Simulation summary

[r2SCAN with HSE06 band edges] ferroelectric lithium niobate, substitutional Ga impurity at the Li site, atoms exchanged with reservoirs of the pure elements (remark: not checked against measurements): midgap formation energy = -0.46 eV, equilibrium charge state for a mid-gap Fermi level = 2 e